First-principles data

Crystal	Space group	Theory	Result
Pt2NiSc	No. 123	r²SCAN	atomic volume 14.8 Å³ per atom
TiCuAgS3	No. 11	r²SCAN	4d orbital population per Ag atom (occupied states) 9.8; centre of gravity of the occupied Ag 4d states with respect to the top of the valence band -3.85 eV; 3d orbital population per Cu atom (occupied states) 9.6; centre of gravity of the occupied Cu 3d states with respect to the top of the valence band -2.85 eV; 3d orbital population per Ti atom (occupied states) 2.6; centre of gravity of the occupied Ti 3d states with respect to the top of the valence band -3.35 eV